Calculated properties

formula; symmetry; case; theory; specific surface energy [J/m2]
BaPtPdAl2; Cmme, No. 67; (110)-oriented surface, 4.5 Å thick film; r²SCAN; 0.8
HfNbMn2; P4/mmm, No. 123; (110)-oriented surface, 6.5 Å thick film; MACE-MPA-0 (machine-learned potential); 2.0